First-principles data

Janus SSeSn (P3m1), two-dimensional crystal, 3-layer slab
functional: DFT-LDA
remark: doubtful
ionisation energy: 6.00 eV

monoclinic Li3Mg2(110) (C2/m), film thickness 9.1 Å
functional: PBEsol+D3(BJ)
calculated energy gap: 0.00 eV

monoclinic BiIn2SbTe6 (Cm)
functional: PET-MAD-S 1.6+D3(BJ) (machine-learned potential)
remark: without LO-TO splitting
highest-frequency Γ mode without LO–TO splitting: 173 cm⁻¹

trigonal AlCNbTi (P-3m1), nitrogen on the carbon site (N(C)) (next to 6 Nb), doped with 25% nitrogen
functional: DFT (PBE)
DOS within ~0.4 eV of EF: 0.369 states/eV per atom

In2Ga2AsP3 (R3m), neutral In vacancy (next to 1 As and 3 P), 32-atom cell
functional: DFT (PBE)
average outward movement of the atoms coordinating the defect site: -0.282 Å
largest host-atom relaxation distance: 0.383 Å

orthorhombic N2OTi2(010) (Cmc21), film thickness 6.0 Å
functional: DFT (PBEsol)
CBM depth below vacuum: 2.66 eV

ScNi2 (Fd-3m), Ti substituting for Sc, 1 in 8
functional: revTPSS
DOS within ~0.4 eV of EF: 0.848 states/eV per atom

rhombohedral Al2InO6Sc (R3)
functional: hybrid DFT (HSE06)
calculated energy gap: 5.48 eV

cubic In4N3P (P-43m), neutral vacancy on the phosphorus sublattice (V(P)), vs. pure elements, 32 atoms/cell
functional: r2SCAN+D4
defect formation energy: 1.34 eV

Cr (Im-3m), (001) surface, 9.9 Å film
functional: DFT (r2SCAN)
remark: doubtful
DOS within ~0.2 eV of EF: 1.224 states/eV per atom

orthorhombic Co2Fe(001) (Cmcm), film thickness 4.1 Å
functional: DFT (PBEsol)
WF: 5.08 eV

hexagonal Se4VW (P-6m2), neutral vacancy on the selenium sublattice (v(Se)) (next to 3 W), vs. pure elements, 24 atoms/cell
functional: DFT (r2SCAN)
remark: doubtful: it includes the strain energy of another functional's geometry
defect formation energy: 2.95 eV